Computed values

Task: estimate the DFT (r2SCAN) result for the (110) surface of CrIrAl2 (Fm-3m) (6.4 Å film).
Answer: surface energy σ 1.83 J/m2

Task: estimate the HISS+SOC result for the (110) surface of La2AgP2O (C2/m) (8.0 Å film) (remark: doubtful: it includes the strain energy of another functional's geometry).
Answer: surface energy σ 1.09 J/m2

Q: What does hybrid DFT (HSE06) give for the (001) face of tetragonal TaNb2O6 (P42/mnm) (film thickness 8.7 Å) (remark: doubtful: it includes the strain energy of another functional's geometry)?
A: The surface energy σ is 1.13 J/m2.

Q: What does MACE-MPA-0 (machine-learned potential) give for the (100) surface of Ti3Pt3Ge2Si (Imm2) (6.2 Å film)?
A: The surface energy σ is 1.66 J/m2.

Q: What does DFT (PBEsol) give for the (10-10) face of hexagonal Ru3Co (P63/mmc) (film thickness 13.7 Å)?
A: The surface energy σ is 3.29 J/m2.

Task: estimate the DFT (PBEsol) result for the (110) face of cubic PuRu (Pm-3m) (film thickness 7.0 Å) (remark: doubtful).
Answer: surface energy σ 1.39 J/m2

Task: estimate the hybrid DFT (HSE06) result for the (101) face of tetragonal Ti5RhSb2 (I4/mcm) (film thickness 11.5 Å) (remark: doubtful: it includes the strain energy of another functional's geometry).
Answer: surface energy σ 1.61 J/m2

Task: estimate the DFT (PBEsol) result for the (10-10) face of hexagonal Sc8Te (P-62m) (film thickness 21.7 Å).
Answer: surface energy σ 1.40 J/m2